Q: What does GGA-PBEsol give for LiLaS2 (R-3m)?
A: The electron effective mass m* is 0.51 m_0.

Q: What does r²SCAN give for NaLi3Sr2Se4 (Cm) (remark: doubtful)?
A: The electron effective mass m* is 0.63 m_0.

Q: What does PET-OMat-S+D3(BJ) (machine-learned potential) give for AlGa2P3Ge3S3 (P31m)?
A: The ΔE_f is -0.4 eV/atom.

Q: What does GGA-PBEsol give for ZnBiBr (Cmcm) (remark: doubtful: it includes the strain energy of another functional's geometry)?
A: The ΔE_f is -0.4 eV/atom.